| Compound | Symmetry | Case | Theory | Computed band gap [eV] |
|---|---|---|---|---|
| BaAl₂ZrO₆ | #14 | +2.4% biaxial strain in the (001) plane | HSE06@PBE | 5.73 |